Simulation summary

r2SCAN+rVV10 predicts that the etch step (*O)SiF3 + MeOH(g) → *OH + SiF3(OCH3)(g) (MeOH breaking the last Si-O back bond; once the site has reacted with 2 HF) on amorphous SiO2 with 4.1 OH per nm² (at the Si that starts bonded to F at 1.56, F at 1.57, F at 1.57 and O at 1.60 Å, whose 1.60 Å bond breaks, 1.45 nm² cell) (remark: one patch of a glass that a learned potential made; one site of one small amorphous model; the surface is metastable, as it has a lower form) has a length of the new O-H bond in the product of 0.98 Å.
scalar-relativistic r2SCAN predicts that the Ru + Ir system (two neutral atoms in free space) (lowest state found, E(AB) − E(A) − E(B)) (remark: not checked against measurements; lacks spin-orbit coupling, which matters here) has an interaction energy (1.8 Å apart) of -0.484 eV and an interaction energy (2 Å apart) of -3.341 eV.
PBEsol on HSE06 geometries predicts that Se on Si's site in diamond cubic Si (Fd-3m) (charge +1, spin 1/2, about Td symmetry, nucleus: Si with 4 Si at 2.34 to 2.36 Å, 2.34 Å from the atom with the most spin, mean of 12 alike) (remark: the isotropic part lacks core polarization) has an isotropic ²⁹Si hyperfine coupling a of 3.38 MHz and an axial ²⁹Si hyperfine coupling b (A∥ = a + 2b) of 0.14 MHz.
HSE06 ΔSCF on r2SCAN+rVV10 geometries gives an F atom (bonded to B, and to Zn of the surface) of intact adsorbed BF3 on pristine surface of amorphous InGaZnO<sub>4</sub> (at a coverage of 0.86/nm²) (remark: its lab check passed, but had no case like this; one small patch, and a learned potential made the glass) a core-level F 1s binding energy (from the vacuum level of the adsorbate-free surface, calibrated to one measured line) of 691.73 eV.
r2SCAN ΔSCF predicts that the carbon self-interstitial next to interstitial nitrogen in 4H-silicon carbide (4H polytype, charge -1, on the C site with 4 Si at 1.89 Å, atom: Si with 1 N at 1.71 Å and 3 C at 1.72 to 1.83 Å, 1.7 Å from the defect) (remark: such values missed their lab check; the frozen core may make Si's shifts 10 to 20% too large) has a core-level Si 2p binding-energy shift (relative to the same site in the perfect crystal) of -1.23 eV, a core-level Si 2p binding-energy shift (relative to the mean over Si's sites in the perfect crystal) of -1.22 eV, an initial-state part of the Si 2p shift (relative to the same site in the perfect crystal) of -1.30 eV and a final-state (screening) part of the Si 2p shift (relative to the same site in the perfect crystal) of 0.07 eV.
r2SCAN + Boltzmann transport with a constant mean free path predicts that Ca<sub>5</sub>Pt<sub>2</sub> intermetallic (C2/c, no. 15) (crystal structure from r²SCAN, cell edges b, c, a in order of increasing length) (remark: this method missed its lab check) has an ordinary weak-field Hall coefficient at 295 K (negative if electron-like) (averaged over directions) of -4.14 ×10⁻¹⁰ m³/C.
HSE06+D3(BJ)//r2SCAN+rVV10 predicts that a 6-atom Pt cluster on bare GaN(10-10) (lowest form found, unreacted with the surface) (remark: the same calculation in r2SCAN+rVV10 missed its lab check; a larger cell may hold a lower, longer shape) has a binding energy per atom against isolated adatoms (positive if bound) of 0.82 eV, a binding energy per atom against free atoms (positive if bound) of 4.63 eV and an energy to split into adsorbed clusters of 4 and 2 atoms of 2.09 eV.
ωB97M-V//ωB97X-D3(BJ) gives gaseous MoCpMe⁺ (quartet, cation of: (cyclopentadienyl)(methyl)molybdenum) an electronic energy of the doublet relative to the quartet of 0.28 eV.
HSE06 (partly with r2SCAN force constants) + T-matrix and Boltzmann transport gives arsenic-site silicon in cubic boron arsenide (q = -1, without phonon-carrier scattering) (remark: the same calculation in r2SCAN missed its lab check on dopants that give free carriers) a lattice thermal conductivity at 300 K (1e17 defects/cm³) of 1610 W/(m K), a lattice thermal conductivity at 300 K (1e18 defects/cm³) of 1450 W/(m K), a lattice thermal conductivity at 300 K (1e19 defects/cm³) of 835 W/(m K), a lattice thermal conductivity at 300 K (1e20 defects/cm³) of 273 W/(m K) and a lattice thermal conductivity at 300 K (1e21 defects/cm³) of 99.6 W/(m K).
HSE06 on r2SCAN+rVV10 geometries predicts that h-BN-like AlN with 16.7% B substitution on the cation sublattice, layers constrained to be planar (in-plane lattice fixed to that of wurtzite (0001) at -2% biaxial strain, one Al<sub>40</sub>B<sub>8</sub>N<sub>48</sub> special quasirandom structure) (remark: this method missed its lab check) has a calculated band gap (counting any defect levels) of 4.45 eV.
r2SCAN meta-GGA predicts that heavily doped GaAs (F-43m) with 1.56% substitution of As by Ge ([Ge] = 3.4×10²⁰ cm⁻³) (neutral dopants on a regular lattice, r2SCAN cell of the dopant-free crystal, SOC off) (remark: the same calculation in HSE06 missed its lab check) has a calculated change in the band gap (undoped host with as many holes in jellium) of 0.003 eV, a rise of the absorption edge (undoped host with as many holes in jellium) of 0.287 eV, an optical effective mass (undoped host with as many holes in jellium) of 0.397 m_e and a unscreened plasma energy (undoped host with as many holes in jellium) of 1.09 eV.
LAK ΔSCF on r2SCAN geometries predicts that a Ga atom (neighbours O at 1.83, 1.85, 1.85 and 1.86 Å; nearest metal In at 3.04 Å) in amorphous 2:2:1 indium-gallium-zinc oxide (melt-quench model no. 8, without defects) (remark: not checked against measurements; a learned potential made the glass) has a core-level Ga 2p binding-energy shift (relative to its element's mean in the defect-free film) of 0.03 eV.
HSE06-D3(BJ) gives the band of the bend of OH bonded to two Al (the 4th highest in wavenumber of 4 such; one mode per cell) at the reacting site before the step O-H* + SiMe3Cl → O-SiMe3* + HCl on hydroxylated (0001) surface of α-Al<sub>2</sub>O<sub>3</sub> at a bridging OH coverage of 15.3 nm⁻² (computational cell 1.4 nm² in area) (remark: such values missed their lab check in r2SCAN+rVV10; less sure, as it couples to atoms that were held) a harmonic wavenumber of 774 cm-1.
r2SCAN meta-GGA predicts that a silicon-on-nitrogen antisite defect next to a vacancy on the nitrogen sublattice in β-silicon nitride (N sites: CN = 3 to Si, d<sub>avg</sub> = 1.74 Å, and CN = 3 to Si, d<sub>avg</sub> = 1.74 Å, M = 0 μB (q = 0), 1 μB (q = -1), metastable at q = 0) (remark: one charge is never the lowest (negative U); such values missed their lab check) has a relaxation energy (charge 0, from the geometry of charge -1) of 0.66 eV, a Huang Rhys factor (charge 0, from the geometry of charge -1) of 15, an effective phonon energy (charge 0, along the 0/-1 configuration coordinate) of 33 meV, a relaxation energy (charge -1, from the geometry of charge 0) of 0.70 eV, a Huang Rhys factor (charge -1, from the geometry of charge 0) of 17 and an effective phonon energy (charge -1, along the 0/-1 configuration coordinate) of 33 meV.
r2SCAN with HSE06 band edges gives interstitial Ru in tetragonal PbTiO3 (P4mm) (remark: a lower state may be missing) a zero phonon line (hole capture at charge 0) of 1.57 eV, a relaxation energy (hole capture at charge 0) of 0.43 eV, a mean phonon energy (hole capture at charge 0) of 49 meV, a lower bound on the Huang Rhys factor (hole capture at charge 0) of 8.7, a classical barrier to nonradiative capture (hole capture at charge 0) of 0.76 eV and an emission width at 300 K (hole capture at charge 0) of 0.40 eV.
PBE0-D3(BJ)//ωB97X-D3(BJ) gives the unimolecular decomposition of IrO(OH)<sub>2</sub>(g) to Ir(OH)<sub>2</sub>(g) and O(g) (remark: not checked against measurements; includes a large, rough spin-orbit shift; a ground state's spin is unsure) a bond dissociation energy at 0 K of 4.81 eV.
r2SCAN+rVV10//rev-vdW-DF2 gives SiH3CH3 adsorbed on Si-terminated ZrSi2(021) (axes c < a < b) (remark: the same calculation in rev-vdW-DF2 missed its lab check on binding energies) a harmonic free energy of adsorption at 10 Pa (200 °C) of 0.65 eV, a harmonic free energy of adsorption at 10 Pa (300 °C) of 0.88 eV and a harmonic free energy of adsorption at 10 Pa (400 °C) of 1.09 eV.
CCSD(T)//ωB97X-D3(BJ) gives dissociative electron attachment to gas-phase SeO(OH)<sub>2</sub> yielding Se(OH)<sub>2</sub>⁻ + O (remark: not checked against measurements) a thermochemical threshold energy at 0 K of 3.50 eV.
ωB97M-V//ωB97X-D3(BJ) gives gaseous Hf(NHMe)(OMe)2 (name: dimethoxo(methylamido)hafnium) (remark: not checked against measurements) an adiabatic electron affinity of 0.25 eV.
rev-vdW-DF2 gives the band of the Hf-O stretch of O bonded to C and Hf (mixed with the antisymmetric Hf-O stretch of O bonded to C and two Hf; one mode per cell) at the reacting site after the step O-H* + Hf(OMe)4 → O-Hf(OMe)3* + MeOH on hydroxylated monoclinic HfO<sub>2</sub>(-111) slab carrying 2.3 bridging and 2.3 terminal OH groups per square nanometer (computational cell 1.3 nm² in area) (remark: the product may have lower forms) a mean length of the stretching bonds of 1.943 Å.
DFT (PBEsol) gives P42/nmc-phase ZrO<sub>2</sub> whose cation sites are 6.25% Er and whose O sites are 1.56% vacant, the vacancies compensating the dopant (coherent with the (111) plane of the polar phase at +2% biaxial strain, in its own most stable orientation, one SQS supercell (Zr<sub>30</sub>Er<sub>2</sub>O<sub>63</sub>)) (remark: not checked against measurements; the tetragonal cell is distorted, and is tetragonal only on average) a shortest edge of the pseudocubic cell of 5.112 Å, a middle edge of the pseudocubic cell of 5.131 Å and a longest edge of the pseudocubic cell of 5.221 Å.
ωB97X-D3(BJ) predicts that gaseous BMe(NEtMe)⁺ (singlet, cation of: (ethylmethylamido)(methyl)boron) has a B-C distance (center to ligand) of 1.504 Å, a B-N distance of 1.320 Å and a C-B-N angle of 177 degrees.
DFT (PBEsol) gives O at the Al(111)/TiN(111) coincidence interface with Ti-terminated TiN (one solute per 0.90 nm² of interface, lattice-matched at 13:12 surface cells with a 16.1° twist, mismatch strain of -1.7% and -1.7% taken up by TiN) (remark: not checked against measurements; an idealized interface, with no sites tried inside the TiN) a segregation energy from an interstitial site in bulk Al (negative if bound) (most stable site) of -0.28 eV.
CCSD(T) with measured sublimation enthalpies gives the reaction IrCp(CO)2(g) + 5 HCOOH(g) → Ir(s) + 12 CO(g) + 15/2 H2(g) a reaction enthalpy at 298 K of 7.46 eV.
HSE06 hybrid DFT gives an oxygen divacancy in alpha-quartz germania (P3<sub>1</sub>21, no. 152) (charge +1, spin 1/2, about C1 symmetry, nucleus: O with 2 Ge at 1.73 to 1.78 Å, 1.78 Å from the atom with the most spin, the lower in isotropic coupling's size of 2 such) (remark: this charge is never the stable one) a net p spin on the atom (in its PAW sphere) of 0.070 electrons.
a collision-limit estimate on CCSD(T)//PBE0-D3(BJ) gives the gas-phase reaction Se(NCO)2 → Se(NCO) + NCO (remark: not checked against measurements) a log10 of an upper bound on the high-pressure rate constant in s⁻¹ (200 °C) of -9.4, a log10 of an upper bound on the high-pressure rate constant in s⁻¹ (300 °C) of -4.6 and a log10 of an upper bound on the high-pressure rate constant in s⁻¹ (400 °C) of -1.2.
ωB97M-V//ωB97X-D3(BJ) predicts that gaseous HfH (name: hafnium monohydride) has a Hf 5d share of the extra electron's orbital in the relaxed anion of 94 %, a share of the extra electron's orbital in the relaxed anion that lies outside the free atoms' occupied shells of 6 % and a root-mean-square radius of the extra electron's orbital in the relaxed anion of 1.7 Å.
rev-vdW-DF2 with HSE06 band edges gives interstitial chromium in zinc-blende gallium phosphide (μ<sub>i</sub> = μ<sub>i</sub>(pure element) for every species) (remark: a lower state may be missing; not checked against measurements) a formation energy with Fermi level in mid gap of 2.53 eV and a most stable charge with Fermi level in mid gap of 1 e.
r2SCAN-D4//ωB97X-D3(BJ) gives the product complex of the gas-phase ligand exchange WF6 + Zn(C2H5)2 → W(C2H5)F5 + Zn(C2H5)F (singlet) (remark: not checked against measurements) an enthalpy at 298 K relative to the separated reactants of -55.3 kJ/mol.
r2SCAN+rVV10//rev-vdW-DF2 predicts that Ni(Me-amd)2 adsorbed on Ni-terminated δ-Ni2Si(100) (axes b < a < c) (Me-amd: N,N'-dimethylacetamidinate) (remark: the same calculation in rev-vdW-DF2 missed its lab check) has an adsorption energy (negative if bound) of -4.62 eV and a formation energy (against Ni(s), CH4(g), NH3(g) and H2(g)) of 7.07 eV.
DFT (PBEsol) predicts that defective WZ ZnO with an uncompensated vacancy fraction of 4.17% on the O sublattice (lowest unconstrained ferroelectric switching pathway identified for 48 f.u., Zn<sub>48</sub>O<sub>46</sub> supercell, zero external stress) (remark: not checked against measurements) has a switching barrier of 56.2 meV per formula unit.
r2SCAN meta-GGA predicts that Ti at the Σ7 [-111] symmetric tilt boundary with a (321) boundary plane in bcc Mo (lowest-energy site, one solute atom per 0.93 nm²) has a shortest Ti-Mo distance from the solute of 2.74 Å, a Bader charge of the Ti solute of 1.22 e and a Voronoi volume of the Ti solute of 18.6 Å³.